Computed values

## Pb2Ge2Se3Te3 (Cm), +3% biaxial strain in the (001) plane
rVV10 results
cell length a: 20.21 Å
b lattice parameter: 4.334 Å
c-axis lattice parameter: 7.132 Å
volumetric mass density: 6.534 g/cm^3
nearest-neighbor distance averaged over all atoms: 2.834 Å
shortest Te–X distance (X in the first shell): 2.776 Å

## Zn3Sn2O5 (R3m, no. 160)
MACE-MPA-0 (machine-learned potential) results
enthalpy of formation: -1.33 eV atom⁻¹

## AlCuLi2As2 (R3m, no. 160), at 10 GPa
vdW-DF-cx results
N(E) within ~0.2 eV of EF: 0.060 states/eV per atom

## TaGeSi (I4mm, no. 107)
GGA-PBE results
volumetric mass density: 9.973 g/cm^3
nearest-neighbor distance averaged over all atoms: 2.735 Å
cell length a: 3.345 Å
c-axis lattice parameter: 8.381 Å
average distance from the Ta site to its 10 nearest neighbors: 2.755 Å

## SnTaS4 (P-6m2, no. 187)
rVV10 results
N(E) within ~0.2 eV of EF: 0.566 states/eV per atom

## MoTiHf2N4 (P4mm, no. 99)
PET-OMAD-S (machine-learned potential) results
remark: without LO-TO splitting
top zone-centre optical mode: 629 1/cm

## NiCo2VSi2 (P2_1/m, no. 11), -1% uniaxial strain along [001]
GGA-PBEsol results
volume: 11.2 Å³ per atom

## MgGeBr5Cl, sheet
GGA-PBEsol results
conduction band minimum below the vacuum level: 5.39 eV

## rock-salt NdS, -1% biaxial strain in the (001) plane
GGA-PBE results
volumetric mass density: 6.169 g/cm^3
nearest-neighbor distance averaged over all atoms: 2.863 Å
shortest S–X distance (X in the first shell): 2.863 Å
longest S bond length in the first coordination shell: 2.896 Å
strain perpendicular to the (001) plane: 0.149 %
observed: unstrained NdS (cubic, Fm-3m): density 6.36 g/cm³

## GaScYN3 (P3m1, no. 156)
SevenNet-l3i5 (machine-learned potential) results
enthalpy of formation: -1.18 eV atom⁻¹

## NbHf5N6 (C2/m, no. 12), +2% uniaxial strain along [100], other dimensions held
MACE-MPA-0 (machine-learned potential) results
E_strained − E_unstrained: 6.062 meV per atom
stress along the uniaxial loading direction (positive for tension): 8.076 GPa

## Ti2ScKO6 (P4/mmm, no. 123)
PET-OMat-S (machine-learned potential) results
Hill shear modulus: 66.65 GPa
Hill Young's modulus EH: 177.3 GPa
elastic stiffness coefficient c11: 269.9 GPa
elastic stiffness coefficient c12: 125.8 GPa
elastic stiffness coefficient c13: 102.5 GPa
elastic stiffness coefficient c33: 372.5 GPa